Calculated properties

1. diamond-cubic Ge [Fd-3m], In on Ge's site next to interstitial H, at the measured lattice, charge 0, atom: In with 1 H at 1.88 Å and 3 Ge at 2.52 to 2.55 Å, part of the defect: DFT (r2SCAN) ground-state partial charge on indium from Bader analysis 0.48 e
2. (101)-oriented alpha-cristobalite SiO2 with 4.9 Q3 Si-OH surface sites per nm², band of the O-H stretch of weakly hydrogen-bonded OH bonded to Si (2 modes per cell) at the reacting site before the step O-HfCl3* + HCOOH → O-HfCl2(O2CH)* + HCl (earlier: HfCl4 binds at O-H and loses Cl as HCl), 1.6 nm² cell: r2SCAN+rVV10 (remark: such values missed their lab check in r2SCAN+rVV10; rough for a hydrogen-bonded group) anharmonic wavenumber estimated from a Morse potential 3589 1/cm
3. bare Mo(110), N atom (bonded to 2 C and Hf, and to Mo of the surface; one of 3 alike) of intact adsorbed Hf(NEt2)4, coverage 0.65 per nm²: PBEsol ΔSCF on r2SCAN+rVV10 geometries (remark: its lab check passed, but had no case like this) N 1s binding energy (referenced to the Fermi level, calibrated to one measured line) 398.79 eV
4. F-doped Zn2SnO4 (P4122) with 1.56% of the O sites substituted (7.7×10²⁰ cm⁻³), periodic array of neutral dopants, site beside 3 Zn and 1 Sn, at the undoped r2SCAN lattice, site symmetry 1, no spin-orbit coupling: DFT (r2SCAN) (remark: not checked against measurements; another form is close in energy, and other methods may prefer it) v_doped/v_undoped (band velocity at the Fermi surface, supercell folding corrected) 0.99, unfolded spectral weight at the Fermi level 98 %, projection of the band onto F atoms at the Fermi surface 0.7 %, host band weight on the substitution site before doping (at the Fermi surface) 0.8 %
5. cubic ZrN [Fm-3m], in uniaxial strain normal to (111), lateral lattice held: DFT (r2SCAN) (remark: past the first instability in r2SCAN) ρv² of the slowest elastic wave at 18% elongation 21.2 GPa, ρv² of the slowest elastic wave at 21% elongation -2.9 GPa, ρv² of the slowest elastic wave at 24% elongation -26.2 GPa, ρv² of the slowest elastic wave at 39% elongation -116.2 GPa
6. SiHCl3* → SiHCl2* + Cl* over Si-terminated CoSi2(111) in the presence of 3.4 acetylacetonate (acac) per nm², 1.49 nm² cell, acac: acetylacetonate: RPBE//rev-vdW-DF2 (remark: the layer has a lower arrangement that the search missed; the barrier may be too high, as the path starts above the reactants' lowest state; counts from the reactant's rearranged layer; the top may be too high, as its layer is in a higher form than the reactant's; the barrier may be too low, as DFT didn't follow the whole path) saddle-point energy with respect to the gaseous reactant 2.96 eV
7. short-circuited W(110)/wurtzite AlN(0001)/W(110) capacitor, 8 cation planes thick, bcc W strained to fit the film, abrupt single-domain model, polarized from bottom to top, with one N vacancy in the outermost layer at the top interface, one per 42 Å², neutral cell: RPBE on r2SCAN+rVV10 geometries (remark: not checked against measurements) vacancy formation energy E_f (N2 reference at 0 K, no correction) 2.93 eV
8. tetragonal TiAlN2 [I4_1/amd], N-vacancy-assisted migration of N-site Cd, an ordered alloy: PBEsol on r2SCAN geometries (remark: the same calculation in r2SCAN missed its lab check) diffusion activation energy at constant vacancy concentration 2.35 eV
9. cubic BAs [F-43m], substitutional N on the As site at the B-core 30° Shockley partial, Burgers vector 1/6⟨112⟩, line along ⟨110⟩, glide plane (111), core structure: glide set, with its core atoms paired along the line, one defect per 13.5 Å of line: HSE06 on r2SCAN geometries (remark: not checked against measurements) lowest-formation-energy charge state in the dislocation core, EF at midgap 0.00 e, equilibrium charge state q in the bulk for EF = E_VBM + Eg/2 0.00 e
10. corundum (Al2O3), Rh_Al center, charge -3, spin 1/2, about C1 symmetry, nucleus: Rh with 3 O at 2.05 to 2.12 Å and 1 Al at 2.29 Å, part of the defect and with the most spin: PBEsol on HSE06 geometries (remark: transition-metal guests' couplings missed their lab check; this charge is never the stable one; the orbital term is left out, and may be large) isotropic ¹⁰³Rh hyperfine coupling a 39.8 MHz, anisotropic ¹⁰³Rh hyperfine constant b (A∥ = a + 2b) 23.7 MHz
11. one adsorbed Ag atom on the bare (110) surface of GaAs: transition-state theory on PBEsol with r2SCAN+rVV10's prefactor (remark: the same calculation in r2SCAN+rVV10 missed its lab check on barriers; the prefactor is assumed, and may be tenfold off) single-path hopping rate in the most favourable direction at 25 °C 4.1e+10 s⁻¹
12. β-Si3N4 [P63/m], P on Si's site next to Ti on Si's site, charge 0, spin 1/2, about C1 symmetry, nucleus: Si with 4 N at 1.68 to 1.76 Å, 2.99 Å from the atom with the most spin: PBEsol on HSE06 geometries Voronoi atomic spin population ρ 0.024 electrons
13. monoclinic HfO2 [P21/c], In on Hf's site next to interstitial Li, charge -1, spin 1/2, about C1 symmetry, nucleus: Hf with 7 O at 2.08 to 2.24 Å, 3.23 Å from the atom with the most spin: PBEsol on HSE06 geometries (remark: this charge is never the stable one) Voronoi atomic spin population ρ 0.130 electrons
14. 2H-AlN, Ta_Al center, charge -1, spin 3/2, about Cs symmetry, nucleus: Al with 4 N at 1.82 to 1.90 Å, 3.21 Å from the atom with the most spin, mean of 2 alike: PBEsol on HSE06 geometries (remark: sensitive to the k-mesh; the isotropic part lacks core polarization) isotropic hyperfine parameter a for ²⁷Al 23.9 MHz, b(²⁷Al) = (A∥ − A_iso)/2 0.90 MHz
15. bixbyite In2O3 [Ia-3], B_O center, charge +5, B relaxed off the site, like an interstitial beside a vacancy, no free-carrier scattering: PBEsol (partly with r2SCAN force constants) + T-matrix and Boltzmann transport (remark: the same calculation in r2SCAN missed its lab check on dopants that give free carriers; the defect's scattering is probably a little low) lattice thermal conductivity κL (300 K, 1e17 defects/cm³) 12.8 W/mK, κL at 300 K with 1 × 10¹⁸ defects/cm³ 12.7 W/mK, phononic thermal conductivity at 300 K with 1 × 10¹⁹ defects per cubic centimetre 11.8 W/mK, phononic thermal conductivity at 300 K with 1 × 10²⁰ defects per cubic centimeter 8.11 W/mK
16. amorphous phase of In-Ga-Zn-O with 2:1:3 cation stoichiometry, In atom (bonded to 6 O; 2.82 Å from the defect) at interstitial H (charge -1; as a hydroxyl; nearest metals Zn at 2.3 Å, In at 2.5 Å, Zn at 2.6 Å, In at 2.8 Å and In at 2.8 Å): DFT (r2SCAN) (remark: such values missed their lab check, which had only other elements; a learned potential made the glass; it may ionize in a larger cell; metals trap two of the electrons, and in HSE06 such forms are almost never as stable as charge +1) ¹¹⁵In NQCC (C_Q) 214 MHz, quadrupole asymmetry parameter η 0.26